Relaxed structures from a DFT study of Y on In's site in In2O3 (Ia-3)

They can include metastable forms and reference structures, such as a clean host or a free molecule. Learned potentials proposed many of the starting structures, and made any amorphous part.

A periodic cell (In63O96Y), relaxed in HSE06:
160
Lattice="0 -10.157 -10.157 0 -10.157 10.157 -10.157 0 10.157" pbc="T T T"
In -2.19 -10.155 -7.616
O -0.968 -11.577 -6.421
O -1.41 -8.812 -6.053
In 0 -15.232 -5.08
In -2.535 -12.35 -5.077
O -1.419 -13.887 -4.108
O -3.622 -8.811 -4.11
O -4.102 -11.574 -3.734
O -1.334 -11.128 -3.659
O -0.964 -6.498 -3.734
In -2.194 -15.231 -2.542
In -2.871 -10.157 -2.54
In -2.194 -5.083 -2.537
In -0.01 -17.758 -2.198
In -5.055 -12.706 -2.188
O -3.728 -14.269 -1.416
O -6.368 -11.157 -1.387
O -1.334 -9.186 -1.42
O -0.964 -13.817 -1.345
O -4.102 -8.74 -1.345
O -0.981 -3.672 -1.344
O -1.422 -16.578 -0.97
O -3.622 -11.504 -0.969
O -1.419 -6.427 -0.971
In -5.074 -15.24 0.002
In -2.526 -13.045 0.004
In -7.605 -12.374 0.023
In -5.051 -10.173 0.014
In -2.535 -7.965 -0.003
In -5.079 -5.083 -0.003
In 0 -5.083 0.001
In -2.541 -2.89 0.002
In -0.008 -0.014 0.013
O -3.651 -16.581 0.968
O -1.41 -11.502 0.973
O -6.494 -8.819 0.964
O -3.658 -6.426 0.968
O -1.426 -1.35 0.978
O -0.97 -18.896 1.346
O -4.102 -13.816 1.345
O -0.968 -8.737 1.342
O -4.11 -3.662 1.345
O -1.338 -14.267 1.422
O -6.043 -11.582 1.359
O -8.808 -11.133 1.429
O -3.728 -9.188 1.424
O -6.423 -6.051 1.42
O -1.344 -4.111 1.421
In -5.077 -7.619 2.192
In 0 -2.544 2.199
In -2.88 -15.236 2.539
In -7.267 -10.158 2.541
In -2.19 -10.159 2.537
In -2.886 -5.079 2.539
In -5.071 -12.698 2.891
In -10.151 -7.62 2.883
In 0 -7.614 2.879
In -5.077 -2.538 2.886
O -4.102 -16.655 3.732
O -1.338 -16.205 3.656
O -6.419 -14.263 3.657
O -9.184 -13.811 3.739
O -0.97 -11.576 3.732
O -3.73 -11.126 3.659
O -8.806 -9.186 3.657
O -6.044 -8.735 3.733
O -4.11 -6.496 3.732
O -1.344 -6.046 3.656
O -6.423 -4.107 3.657
O -3.728 -0.969 3.654
O -3.651 -13.89 4.109
O -6.494 -11.5 4.115
O -1.426 -8.807 4.1
O -8.732 -6.424 4.108
O -3.658 -3.731 4.109
In -5.051 -20.298 5.063
In -2.526 -17.426 5.073
In -5.074 -15.231 5.075
In -7.614 -13.04 5.079
In -2.534 -12.349 5.079
In -10.151 -10.158 5.078
In -5.074 -10.156 5.079
In -0.008 -10.143 5.064
In -7.613 -7.962 5.078
In -2.541 -7.268 5.076
In -10.153 -5.081 5.078
In -5.079 -5.075 5.08
In -7.621 -2.888 5.069
O -6.494 -16.568 6.042
O -1.422 -13.894 6.047
O -8.73 -11.5 6.05
O -3.654 -8.81 6.048
O -6.498 -6.42 6.049
O -6.045 -13.812 6.422
O -4.102 -11.577 6.423
O -9.181 -8.736 6.421
O -0.981 -6.485 6.421
O -6.049 -3.651 6.426
O -6.368 -19.315 6.465
O -3.728 -16.202 6.494
O -8.81 -14.266 6.499
O -1.337 -11.122 6.501
O -6.418 -9.185 6.499
O -3.738 -6.045 6.498
O -8.81 -4.111 6.498
In -5.055 -17.765 7.265
In -10.152 -12.696 7.273
In -0.011 -12.713 7.276
In -5.075 -7.617 7.272
In -7.27 -15.236 7.615
In -7.958 -10.157 7.617
In -2.881 -10.157 7.617
In -7.27 -5.078 7.619
In -5.075 -12.697 7.962
In -10.152 -7.619 7.962
O -8.811 -16.203 8.736
O -3.738 -14.27 8.736
O -6.418 -11.129 8.735
O -1.337 -9.192 8.734
O -8.811 -6.048 8.735
O -6.049 -16.664 8.808
O -9.181 -11.578 8.813
O -4.102 -8.738 8.811
O -6.045 -6.502 8.812
O -9.199 -1.482 8.853
O -8.768 -18.953 9.215
O -6.498 -13.894 9.186
O -3.654 -11.504 9.186
O -8.73 -8.814 9.184
O -6.494 -3.746 9.192
In -7.621 -17.427 10.165
In -10.153 -15.234 10.156
In -7.613 -12.352 10.156
In -10.151 -10.157 10.157
In -5.074 -10.159 10.155
In -2.534 -7.966 10.155
In -7.614 -7.274 10.155
O -8.732 -13.891 11.126
O -6.493 -8.815 11.119
O -8.736 -3.746 11.138
O -9.187 -16.651 11.504
O -6.044 -11.579 11.501
O -9.184 -6.504 11.495
O -8.806 -11.128 11.577
O -3.73 -9.189 11.575
O -6.419 -6.051 11.578
In -5.071 -7.616 12.343
In -10.151 -12.695 12.351
In -7.962 -15.236 12.696
In -7.267 -10.156 12.693
In -7.958 -5.079 12.696
O -8.808 -9.181 13.806
O -9.187 -13.82 13.887
O -6.043 -8.732 13.875
O -6.494 -11.496 14.271
O -8.736 -6.412 14.253
In -7.605 -7.94 15.211
O -8.768 -11.519 16.176
O -9.199 -8.676 16.538
Y -7.955 -10.157 17.774
